First-principles data

amorphous Ga-Zn oxide (Ga:Zn = 5:1), Ga atom (bonded to 4 O; to 5 O without the defect; 2.15 Å from the defect) at an O vacancy (charge +2; the missing O was bonded to 3 Ga; nearest metals Ga at 2.0 Å, Ga at 2.1 Å, Ga at 2.7 Å, Ga at 2.7 Å and Zn at 3.2 Å); HSE06 on r2SCAN geometries (remark: such values missed their lab check; a learned potential made the glass); quadrupole coupling C_Q of ⁷¹Ga: 14.6 MHz
amorphous oxide of In and Ga in the atomic ratio 1:5, Ga atom (neighbours O at 1.82, 1.84, 1.85 and 1.87 Å; nearest metal In at 3.11 Å; 2.11 Å from the defect) at an O vacancy (charge +2; the missing O was bonded to 4 Ga; nearest metals Ga at 2.1 Å, Ga at 2.3 Å, Ga at 2.4 Å, Ga at 2.7 Å and Ga at 3.1 Å); r²SCAN (remark: such values missed their lab check; a learned potential made the glass; includes a lasting rearrangement of the glass); quadrupole coupling C_Q of ⁷¹Ga: 21.3 MHz; field-gradient asymmetry η: 0.70
amorphous oxide of In and Ga in the atomic ratio 1:2, Ga atom (bonded to 5 O at 1.86 to 2.12 Å), pristine, quenched model 4; r2SCAN with semicore states (remark: such values missed their lab check; a learned potential made the glass); quadrupole coupling C_Q of ⁷¹Ga: -26.1 MHz
amorphous 2:1:2 indium-gallium-zinc oxide, Ga atom (bonded to 5 O; to 4 O without the defect; 3.36 Å from the defect) at an O vacancy holding two H (charge 0; as two H on metals; the missing O was bonded to 2 In and 1 Zn; nearest metals Zn at 2.0 Å, In at 2.1 Å, Zn at 2.9 Å, In at 3.1 Å and Zn at 3.4 Å); LAK on r2SCAN geometries (remark: such values missed their lab check; a learned potential made the glass; includes a lasting rearrangement of the glass); quadrupole coupling C_Q of ⁷¹Ga: -13.0 MHz
amorphous 2:3:1 indium-gallium-zinc oxide, Ga atom (bonded to 4 O and 1 H; to 5 O without the defect; 1.92 Å from the defect) at an O vacancy holding one H (charge -1; as H on metal; the missing O was bonded to 1 In, 2 Ga and 1 Zn; nearest metals Zn at 1.6 Å, Ga at 2.0 Å, Ga at 2.1 Å, In at 2.5 Å and Ga at 2.9 Å); HSE06 on r2SCAN geometries (remark: such values missed their lab check; a learned potential made the glass; it may ionize in a larger cell; metals trap two of the electrons, and in HSE06 such forms are almost never as stable as charge +1); quadrupole coupling C_Q of ⁷¹Ga: 23.7 MHz
amorphous oxide of Ga and Zn in the atomic ratio 2:1, Ga atom (bonded to 4 O; 3.66 Å from the defect) at an O vacancy (charge 0; the missing O was bonded to 3 Ga; nearest metals Ga at 1.4 Å, Ga at 2.2 Å, Ga at 2.8 Å, Zn at 3.3 Å and Ga at 3.3 Å); r²SCAN (remark: such values missed their lab check; a learned potential made the glass); quadrupole coupling C_Q of ⁷¹Ga: -10.2 MHz; field-gradient asymmetry η: 0.74
amorphous Ga-Zn oxide (Ga:Zn = 1:5), Ga atom (bonded to 4 O at 1.81 to 1.87 Å) (the highest in coupling of 3 such), defect-free, quenched sample 6; LAK on r2SCAN geometries (remark: such values missed their lab check; a learned potential made the glass); quadrupole coupling C_Q of ⁷¹Ga: 17.2 MHz
amorphous Ga-Zn oxide (Ga:Zn = 1:1), Ga atom (bonded to 4 O; 3.75 Å from the defect) at an O vacancy holding one H (charge -1; as H on metal; the missing O was bonded to 2 Ga and 1 Zn; nearest metals Ga at 1.8 Å, Ga at 1.8 Å, Zn at 2.4 Å, Zn at 3.0 Å and Zn at 3.3 Å); LAK on r2SCAN geometries (remark: such values missed their lab check; a learned potential made the glass; metals trap two of the electrons; the sign means little, as η is near 1); quadrupole coupling C_Q of ⁷¹Ga: -14.7 MHz
a-InGaZnO4 model prepared by cooling at 3 K/ps, Ga atom (bonded to 4 O; 3.61 Å from the defect) at interstitial H (charge -1; as H on metal; nearest metals Ga at 1.8 Å, In at 1.9 Å, Ga at 2.6 Å, In at 2.8 Å and Zn at 3.5 Å); LAK on r2SCAN geometries (remark: such values missed their lab check; a learned potential made the glass; usually not the lowest form at this charge; includes a lasting rearrangement of the glass); quadrupole coupling C_Q of ⁷¹Ga: -19.7 MHz
amorphous oxide of In and Ga in the atomic ratio 2:1, Ga atom (bonded to 5 O; 3.27 Å from the defect) at interstitial H (charge +1; as a hydroxyl; nearest metals In at 2.6 Å, In at 2.8 Å, In at 2.8 Å, Ga at 3.3 Å and In at 3.6 Å); LAK on r2SCAN geometries (remark: such values missed their lab check; a learned potential made the glass); quadrupole coupling C_Q of ⁷¹Ga: 21.4 MHz
amorphous 1:4:1 indium-gallium-zinc oxide, Ga atom (bonded to 5 O; to 4 O without the defect; 3.66 Å from the defect) at an O vacancy holding one H (charge -1; as H on metal; the missing O was bonded to 1 In, 1 Ga and 1 Zn; nearest metals Ga at 1.7 Å, In at 2.0 Å, Zn at 2.2 Å, Ga at 3.2 Å and Ga at 3.7 Å); LAK on r2SCAN geometries (remark: such values missed their lab check; a learned potential made the glass; metals trap two of the electrons, and in HSE06 such forms are almost never as stable as charge +1); quadrupole coupling C_Q of ⁷¹Ga: -19.6 MHz
amorphous 1:1:2 indium-gallium-zinc oxide, Ga atom (bonded to 4 O; 2.67 Å from the defect) at an O vacancy holding one H (charge +1; as H on metal; the missing O was bonded to 1 Ga and 3 Zn; nearest metals Zn at 1.8 Å, Zn at 1.8 Å, Zn at 2.2 Å, Ga at 2.7 Å and Zn at 3.3 Å); r²SCAN (remark: such values missed their lab check; a learned potential made the glass); quadrupole coupling C_Q of ⁷¹Ga: -24.2 MHz; field-gradient asymmetry η: 0.56
amorphous 3:2:1 indium-gallium-zinc oxide, Ga atom (bonded to 4 O; to 5 O without the defect; 2.39 Å from the defect) at an O vacancy (charge 0; the missing O was bonded to 3 In and 1 Ga; nearest metals In at 1.9 Å, In at 2.1 Å, In at 2.4 Å, Ga at 2.4 Å and Ga at 3.7 Å); LAK on r2SCAN geometries (remark: such values missed their lab check; a learned potential made the glass; it may ionize in a larger cell); quadrupole coupling C_Q of ⁷¹Ga: 20.9 MHz
amorphous oxide of Ga and Zn in the atomic ratio 1:2, Ga atom (with a share of the trapped electrons; neighbours O at 1.83, 1.89 and 1.90 Å; nearest metal Zn at 2.58 Å; 1.59 Å from the defect) at an O vacancy (charge 0; the missing O was bonded to 1 Ga and 2 Zn; nearest metals Zn at 1.3 Å, Ga at 1.6 Å, Zn at 1.7 Å, Zn at 3.4 Å and Ga at 3.5 Å); HSE06 on r2SCAN geometries (remark: such values missed their lab check; a learned potential made the glass); quadrupole coupling C_Q of ⁷¹Ga: 11.3 MHz; field-gradient asymmetry η: 0.61
amorphous 1:2:1 indium-gallium-zinc oxide, Ga atom (bonded to 4 O; 3.30 Å from the defect) at an O vacancy holding two H (charge 0; as two H on metals; the missing O was bonded to 1 In, 1 Ga and 1 Zn; nearest metals Zn at 1.8 Å, Ga at 2.1 Å, In at 2.6 Å, Ga at 3.1 Å and Ga at 3.2 Å); r²SCAN (remark: such values missed their lab check; a learned potential made the glass); quadrupole coupling C_Q of ⁷¹Ga: 9.4 MHz; field-gradient asymmetry η: 0.83
Ga2O3 with an amorphous structure, Ga atom (bonded to 4 O at 1.82 to 1.99 Å), pristine, quenched model 5; r2SCAN with semicore states (remark: such values missed their lab check; a learned potential made the glass); quadrupole coupling C_Q of ⁷¹Ga: 22.9 MHz
amorphous In-Ga oxide (In:Ga = 3:1), Ga atom (with a share of the trapped electrons; neighbours O at 1.86, 1.91 and 2.00 Å; nearest metal In at 2.85 Å; 3.43 Å from the defect) at an O vacancy holding one H (charge -1; as H on metal; the missing O was bonded to 2 In and 2 Ga; nearest metals Ga at 1.8 Å, In at 2.3 Å, In at 2.6 Å, Ga at 3.4 Å and Ga at 3.5 Å); LAK on r2SCAN geometries (remark: such values missed their lab check; a learned potential made the glass; the structure isn't a minimum in HSE06; it may ionize in a larger cell; metals trap two of the electrons, and in HSE06 such forms are almost never as stable as charge +1; includes a lasting rearrangement of the glass; the sign means little, as η is near 1); quadrupole coupling C_Q of ⁷¹Ga: 16.3 MHz; field-gradient asymmetry η: 0.98
amorphous 1:3:6 indium-gallium-zinc oxide, Ga atom (bonded to 4 O; 2.88 Å from the defect) at interstitial H (charge +1; as a hydroxyl; nearest metals Zn at 2.3 Å, Zn at 2.4 Å, Ga at 2.5 Å, Zn at 2.6 Å and Ga at 2.7 Å); HSE06 on r2SCAN geometries (remark: such values missed their lab check; a learned potential made the glass); quadrupole coupling C_Q of ⁷¹Ga: 11.5 MHz
amorphous In-Ga-Zn oxide (In:Ga:Zn = 2:1:3), Ga atom (bonded to 4 O; 3.88 Å from the defect) at an O vacancy (charge +2; the missing O was bonded to 2 In and 2 Zn; nearest metals In at 2.4 Å, In at 2.4 Å, Zn at 2.6 Å, Zn at 3.4 Å and Zn at 3.5 Å); LAK on r2SCAN geometries (remark: such values missed their lab check; a learned potential made the glass; the sign means little, as η is near 1); quadrupole coupling C_Q of ⁷¹Ga: -14.3 MHz
amorphous 2:1:1 indium-gallium-zinc oxide, Ga atom (with a share of the trapped electrons; neighbours O at 1.85, 1.85 and 1.99 Å; nearest metal Ga at 2.41 Å; 1.76 Å from the defect) at an O vacancy with one H 2.2 Å away (charge -1; as H on metal; the missing O was bonded to 1 In and 2 Ga; the metals nearest to the vacant site are Ga at 1.0 Å, Ga at 1.8 Å, In at 2.7 Å, In at 3.0 Å and Zn at 3.4 Å); r²SCAN (remark: such values missed their lab check; a learned potential made the glass; metals trap two of the electrons, and in HSE06 such forms are almost never as stable as charge +1); quadrupole coupling C_Q of ⁷¹Ga: 25.4 MHz; field-gradient asymmetry η: 0.30
amorphous 10:1:1 indium-gallium-zinc oxide, Ga atom (bonded to 5 O; to 4 O without the defect; 3.36 Å from the defect) at interstitial H (charge -1; as a hydroxyl; nearest metals Zn at 2.5 Å, In at 2.6 Å, In at 2.8 Å, In at 2.9 Å and In at 3.3 Å); r²SCAN (remark: such values missed their lab check; a learned potential made the glass; it may ionize in a larger cell; metals trap two of the electrons, and in HSE06 such forms are almost never as stable as charge +1); quadrupole coupling C_Q of ⁷¹Ga: -12.1 MHz; field-gradient asymmetry η: 0.59
amorphous In-Ga-Zn oxide (In:Ga:Zn = 3:1:1), Ga atom (bonded to 4 O; 3.73 Å from the defect) at interstitial H (charge +1; as a hydroxyl; nearest metals In at 2.5 Å, Ga at 2.6 Å, In at 2.7 Å, In at 2.7 Å and In at 2.7 Å); LAK on r2SCAN geometries (remark: such values missed their lab check; a learned potential made the glass); quadrupole coupling C_Q of ⁷¹Ga: 12.9 MHz